Crystal  Space group  Theory  Result  experiment
Ni4ScSi2  P42/mnm  r²SCAN  crystal density 6.38 g/cm^3; energy above the convex hull of competing phases 41 meV per atom; E_coh per atom 5.23 eV/atom; D(E_F) 0.79 per eV per atom  -
Ca3MoO6  R-3  r²SCAN  crystal density 3.76 g/cm^3; energy above the convex hull of competing phases -1 meV per atom; E_coh per atom 5.83 eV/atom  -
CuZr  Cm  r²SCAN  crystal density 7.40 g/cm^3; energy above the convex hull of competing phases 21 meV per atom; E_coh per atom 4.93 eV/atom; D(E_F) 0.87 per eV per atom  CuZr (amorphous): density = 7.3 g/cm³ (metallic glass)
ZnZr2Sb3  P-4m2  r²SCAN+rVV10  crystal density 7.60 g/cm^3; energy above the convex hull of competing phases 7 meV per atom; E_coh per atom 4.29 eV/atom; D(E_F) 0.45 per eV per atom  -
CuNdTe2  P21/c  r²SCAN  crystal density 7.02 g/cm^3; energy above the convex hull of competing phases 28 meV per atom  -
TiZrO4  P2/c  r²SCAN+U  crystal density 5.28 g/cm^3  TiZrO4 (orthorhombic, Pbcn): density = 5.15 g/cm³ (theoretical density from unit cell)
GaGe2As  I-42d  r²SCAN+rVV10  crystal density 5.25 g/cm^3; energy above the convex hull of competing phases 174 meV per atom; E_coh per atom 3.60 eV/atom  -
Li2PbMgO4  I-4m2  r²SCAN  crystal density 6.18 g/cm^3; energy above the convex hull of competing phases 13 meV per atom; E_coh per atom 4.29 eV/atom  -